Task: estimate the r2SCAN result for NiPd2Al3 in P4/mmm.
Answer: nickel 3d occupation number per atom 9.0, DOS-weighted average of E − EF over occupied Ni 3d states -2.27 eV, palladium 4d occupation number per atom 9.4, DOS-weighted average of E − EF over occupied Pd 4d states -4.19 eV, aluminum 3p occupation number per atom 2.3 and DOS-weighted average of E − EF over occupied Al 3p states -4.42 eV

Task: estimate the r2SCAN result for lithium yttrium plutonium sulfide (Li3YPu2S6) in #12.
Answer: effective mass of electrons 28.00 m_0

Q: What does r2SCAN+rVV10 give for rubidium lithium aluminum phosphide (Rb2LiAlP2) in #72?
A: The volume is 24.4 Å³/atom.

Q: What does r2SCAN give for Ni7Pt5 intermetallic in #47?
A: The formation energy per atom is -0.08 eV per atom.